Computed values

At the DD-PBE0 on HSE06 geometries level, W at an interstitial site in Si (charge +1, spin 1/2, about C3v symmetry, nucleus: W with 10 Si at 2.43 to 2.79 Å, part of the defect and with the most spin) (remark: transition-metal guests' couplings missed their lab check; sensitive to the k-mesh; much of the isotropic part may be the PAW potential's error; the PAW potential made test molecules' isotropic parts too large; rough, as it's sensitive to the k-mesh; the orbital term is left out, and may be large; the isotropic part lacks core polarization) shows a ¹⁸³W Fermi contact coupling a_iso of -28.2 MHz.